Calculated properties

CsSnSe3 in P-1 by r²SCAN+rVV10 -> lattice thermal conductivity along a at 300 K by the Boltzmann equation in r2SCAN 1.15 W/(m K), lattice thermal conductivity along b at 300 K by the Boltzmann equation in r2SCAN 0.44 W/(m K), lattice thermal conductivity along c at 300 K by the Boltzmann equation in r2SCAN 0.74 W/(m K), free path beyond which half of the heat is carried at 300 K by the Boltzmann equation in r2SCAN 14.5 nm, mean lattice thermal conductivity with one isotope of each element at 300 K by the Boltzmann equation in r2SCAN 0.75 W/(m K), share of the heat-carrying phonons' scattering that is by four-phonon collisions at 300 K by the Boltzmann equation in r2SCAN 14.5 %
TiVGaN in P63mc by PBEsol -> volume 12.0 Å³/atom
Ga2Mn in P-1, No. 2 by r²SCAN+rVV10 -> density 7.25 g/cm³, energy above competing phases 77 meV/atom, cohesive energy 3.29 eV/atom, states at Fermi level 0.49 per eV per atom
Al3GaN4 in Pm, No. 6 by r2SCAN -> lattice thermal conductivity in r2SCAN at 300 K in the best direction 174.74 W/(m K)
V5Ge in Cmmm, No. 65 by r2SCAN -> width of the hyperbolic range of photon energy 0.00 eV, chroma C* 3, lightness L* 77, redness a* 2, yellowness b* -1, least plasma energy over polarisations 2.60 eV
AgAlTe2 in I-42d by HSE06 -> complexity factor of the holes in HSE06 0.9, hole mass in HSE06, in the lightest direction 0.38 mₑ, hole mass in HSE06, in the heaviest direction 0.65 mₑ, least vertical distance from the holes' band to the next, near its edge, in HSE06 0.09 eV, assured complexity factor of the holes in HSE06 0.9, assured density-of-states mass of the holes in HSE06 0.49 mₑ
Pb4Zr3TiO12 (PZT 75/25) in Pm, No. 6 by HSE06 -> calculated band gap 3.92 eV
MgCo2Tc2O8 in Imm2 by r²SCAN+U -> calculated band gap 1.77 eV
GaK3O3 in C2/m, No. 12 by r2SCAN -> density 3.15 g/cm³, energy above competing phases -34 meV/atom, cohesive energy 3.76 eV/atom
Al8Fe4Zr in I4/mmm, No. 139 by r2SCAN -> density 4.81 g/cm³, energy above competing phases -30 meV/atom, cohesive energy 4.46 eV/atom, states at Fermi level 0.42 per eV per atom
Heusler Co2ZrSn in Fm-3m, (331) surface by r2SCAN -> work function 3.67 eV
Li2ZnS2 in P3m1 by DD-RSH-CAM with spin-orbit coupling -> calculated band gap 4.19 eV
Bi2BaO4 (100) surface in C2/m, No. 12 by r2SCAN -> ionization energy 4.98 eV
Sn3SrSe4 (111) surface in Pm, No. 6 by r2SCAN -> surface energy 0.29 J/m2
Ga3InSe4 in P63mc, No. 186 by r2SCAN -> density 4.94 g/cm³, energy above competing phases 20 meV/atom, cohesive energy 3.30 eV/atom
Co4Fe3Ge in P4/mmm, No. 123 by r2SCAN -> net moment 1.97 μB/atom